crystal & system & theory & remark & log10 of the rate constant of crossing the barrier in s⁻¹ (from the adsorbed state, 25 °C) & log10 of the rate constant of crossing the barrier in s⁻¹ (from the adsorbed state, 250 °C) & log10 of the rate constant of crossing the barrier in s⁻¹ (from the adsorbed state, 600 °C) \\
\hline
NH2/NH-terminated β-Si3N4(0001) (6.0 and 6.0 nm⁻², respectively) & etch step (*N)2(*NH)SiF + HF(g) + HF(g) → (*N)2SiF2···*NH2 + HF(g) (HF adding across the Si-N back bond (to *NH), with a second HF as the proton's relay), 1.50 nm² cell & transition-state theory on RPBE//r2SCAN+rVV10 & r2SCAN+rVV10 missed its lab check on barriers; a higher saddle may lie on the way; the products lie above the transition state & -9.4 & -0.2 & 4.7 \\